Calculated properties

the reaction CH2* → CH* + H* on Mo(110) by rev-vdW-DF2 (remark: not checked against measurements) => reaction energy (each species adsorbed separately) -0.77 eV
AlMe3 adsorbed on Si(100)-(2×1), with one OH and one H on each dimer, and every OH on the same side of the row, coverage 0.85 per nm², reacted: split into AlC2H7O (with OH from the surface, on O) and CH3 (on Si), 1 Al-C bond opened by ωB97M-V//r²SCAN+rVV10 (remark: not checked against measurements; counts from the monomer, though the vapour can be largely dimers; other products may be lower) => reactive adsorption energy from the gas (negative if exothermic) -2.00 eV
reduced-density amorphous InGaZnO4 (ρ = 5.53 g cm⁻³), Ga atom (bonded to 5 O; 3.92 Å from the defect) at an O vacancy (charge 0; the missing O was bonded to 3 In and 1 Ga; nearest metals In at 1.7 Å, Ga at 1.8 Å, In at 2.4 Å, In at 2.6 Å and Zn at 3.3 Å) by HSE06 on r²SCAN geometries (remark: such values missed their lab check; a learned potential made the glass) => quadrupole coupling C_Q of ⁷¹Ga 14.6 MHz
WF6 on non-crystalline SiO2 with 2.1 O–SiMe3 and 2.1 OH per nm², coverage 0.69 per nm², intact by RPBE-D3//r²SCAN+rVV10 (remark: not checked against measurements; distant slab atoms move, so it may depend on the cell's size; one small patch, and a learned potential made the glass; the surface is metastable, as it has a lower form) => adsorption energy (negative if bound) 0.06 eV
gaseous BMe3(OH2), name: aquatrimethylboron by ωB97M-V//ωB97X-D3(BJ) (remark: not checked against measurements) => vertical ionization energy 10.10 eV, adiabatic ionization energy 8.66 eV
Ru(0001) slab with H adatoms in threefold fcc sites at full monolayer coverage, C atom (in C9H24NO3Si, which has no bond to the surface; bonded to 2 H, N and C) of reacted (3-aminopropyl)triethoxysilane (turned into C9H24NO3Si (with H from the slab, with no bond to the surface)), coverage 0.63 per nm² by RPBE ΔSCF on r²SCAN+rVV10 geometries (remark: its lab check passed, but had no case like this; other products may be lower; the hole is probably overscreened in this small cell) => core-level C 1s binding energy (from the Fermi level, calibrated to one measured line) 287.38 eV
cyclo[CH(SiH3)CHCHCHCH] adsorbed on Si-terminated C49-TiSi2(021) (axes a < c < b) by RPBE//rev-vdW-DF2 (remark: the same calculation in rev-vdW-DF2 missed its lab check) => adsorption energy (negative if bound) -0.12 eV, formation energy (against SiH4(g), CH4(g) and H2(g)) 6.55 eV
pristine (-111) facet of m-HfO2, C atom (bonded to 3 H and C; 1.9 Å above the adsorbate-free surface's top heavy atom; one of 2 alike) of intact adsorbed AlEt3, coverage 0.76 per nm² by r²SCAN+rVV10 => shortest bond length C-H 1.09 Å, longest bond length C-H 1.10 Å, bond length C-C 1.54 Å
AlN(0001) surface terminated by NH2 on three quarters of the top Al and by NH3 on the remaining quarter, reaction N-H* + SiMe2(NMe2)2 → N-SiMe2(NMe2)* + HNMe2 (SiMe2(NMe2)2 = bis(dimethylamino)dimethylsilane), 1.00 nm² cell, gas at 10 Pa by transition-state theory on r²SCAN+rVV10 (remark: not checked against measurements; includes a surface proton's move; the polar slab has an unscreened field) => Arrhenius activation energy of desorption of the gaseous product (250 °C) 0.40 eV, log10 of the prefactor of desorption of the gaseous product in s⁻¹ (250 °C) 15.9, log10 of the rate constant of desorption of the gaseous product in s⁻¹ (250 °C) 12.0
amorphous Al2O3 with 7.2 OH per nm², reaction O-[C3H9Si]* + MoCp2H2 → O-MoH(C5H5)2* + [C3H9Si]H (MoCp2H2 = bis(cyclopentadienyl)dihydridomolybdenum) at a full inhibitor layer of (dimethylamino)trimethylsilane (bound by SiMe3(NMe2) + H* → SiC3H9* + C2H7N; 2.7 per nm²), 1.11 nm² cell by ωB97M-V//r²SCAN+rVV10 (remark: not checked against measurements; from a constrained structure, not a true saddle; one patch of a glass that a learned potential made; the slab has a lower form) => transition-state energy (relative to the separated reactants) 2.70 eV, activation barrier (from the adsorbed state) 3.46 eV
an isolated pair of neutral Sb and Pb atoms, lowest electronic state found, head-on collision, by centre-of-mass energy by scalar-relativistic r²SCAN (remark: not checked against measurements; lacks spin-orbit coupling, which matters here) => distance of closest approach (at 1 eV) 2.096 Å, distance of closest approach (at 3 eV) 1.999 Å, distance of closest approach (at 10 eV) 1.810 Å, distance of closest approach (at 30 eV) 1.576 Å, distance of closest approach (at 100 eV) 1.294 Å
the gas-phase dissociative electron attachment e⁻ + HfCl2(OtBu) → HfCl(OtBu)⁻ + Cl by ωB97M-V//ωB97X-D3(BJ) (remark: not checked against measurements) => thermochemical threshold energy at 0 K 4.36 eV
amorphous-phase In2O3, O atom (neighbours In at 2.07 Å (which has 5 O), In at 2.17 Å (6 O), In at 2.24 Å (6 O); 2.66 Å from the defect) at an O vacancy (charge +2; the missing O was bonded to 4 In; nearest metals In at 2.1 Å, In at 2.2 Å, In at 2.3 Å, In at 2.7 Å and In at 3.5 Å) by r²SCAN ΔSCF (remark: not checked against measurements; a learned potential made the glass; the structure isn't a minimum in HSE06; includes a lasting rearrangement of the glass; without the cell's charged background, about 0.2 eV higher per unit of positive charge) => core-level O 1s binding-energy shift (relative to its element's mean in the defect-free film) 0.12 eV
palladium interstitial in amorphous Ta50Si20N30, relaxed from the largest voids, mean over sites by PBEsol on r²SCAN geometries (remark: not checked against measurements; a learned potential made the glass; the glass settled further at some sites) => solution energy (against bulk Pd) -0.26 eV
gaseous SiCl3(NEtMe), name: trichloro(ethylmethylamino)silane by ωB97X-D3(BJ) => shortest Si-Cl distance (center to ligand) 2.030 Å, longest Si-Cl distance (center to ligand) 2.044 Å, Si-N distance 1.683 Å, smallest Cl-Si-Cl angle 106 degrees, largest Cl-Si-Cl angle 109 degrees, smallest Cl-Si-N angle 110 degrees
AlH(CH3)2Cl* + Ir(CO)3* → Ir(CH3)(CO)3* + AlH(CH3)Cl* step on the (110) surface of IrAl with mixed Al/Ir termination by rev-vdW-DF2 (remark: this method puts whole depositions too far uphill; a bond is so stretched that an adsorbate may be little more than its pieces) => reaction energy (each species adsorbed separately) -0.17 eV